First-principles data

- B1 BaS(001), 9.6 Å thick film: HSE06@PBE computed smallest direct gap 3.108 eV; vs lab value: bulk BaS (NaCl structure, Fm-3m): smallest direct gap = 3.94 eV (2 K, at X)
- GeSc2Se2Te2 [Imm2], (010) surface, 8.5 Å film: GGA-PBEsol computed smallest direct gap 0.694 eV
- HgZnSe₂(112̄0) [P3m1], 6.2 Å thick film: RPBE computed smallest direct gap 1.602 eV
- Bi2Sb2SeTe5 [Pm]: HSE06@PBE computed smallest direct gap 0.632 eV